{"formula": "KC3O4N3", "sg": "C2/m", "xc": "r2SCAN + spin-orbit coupling", "remark": "The undoped crystal's own electrons and holes change the coefficient by 10 μV/K or more up to 10¹⁸ per cm³ at 900 K, and the second set's often at heavier doping and lower temperature too. Those values hang on the gap, and on giving electrons and holes the same relaxation time. r2SCAN usually makes a gap too narrow. HSE06 gives these bands a gap of 1.61 eV", "σ/τ at zero doping and T = 600 K [×10¹⁸ per Ω m s]": 0.00013, "σ/τ at zero doping and T = 900 K [×10¹⁸ per Ω m s]": 0.0075}